Computed values

compound, space group, method, rigidity modulus μ of the isotropic aggregate [GPa], isotropic modulus of elasticity E [GPa], polycrystalline Poisson's ratio ν, second-order elastic constant C11 [GPa], second-order elastic constant C12 [GPa], second-order elastic constant C13 [GPa], experiment
BaB6, "Pm-3m, no. 221", PBE0, 140, 322, 0.149, 409, 24.8, 24.8, Young's modulus = 385.4 GPa (293 K)
MnB4, "P21/c, no. 14", LAK, 265, 598, 0.129, 539, 75.1, 94.8, -